First-principles data

Within r²SCAN+U, monoclinic vanadium oxide (V<sub>5</sub>O<sub>12</sub>) [C2] is found to have a hull distance of 109 meV/atom and a density of 3.79 g/cm³.